Ge substituting for Ga, with H added, near the a-Al2O3/a-InGa3Zn2O8 interface (2.1 Å from interface 1 on the amorphous InGa3Zn2O8 side) was studied in r²SCAN (remark: one site in one model; a metastable level in HSE06; the glass itself may hold the carrier; includes a wider rearrangement of the stack; the same calculation in HSE06 missed its lab check), where its E(+1/0) − E_V, with E_V of amorphous InGa3Zn2O8 equals 1.28 eV. Within TASK, a Ga vacancy near the interface of amorphous HfO2 on amorphous InGa3Zn2O8 (3.0 Å into the amorphous InGa3Zn2O8 from interface 1) (remark: one site in one model; a metastable level in HSE06; the glass itself may hold the carrier; includes a wider rearrangement of the stack; the same calculation in HSE06 missed its lab check) is found to have an E(0/-1) − E_V, with E_V of amorphous InGa3Zn2O8 of 1.82 eV.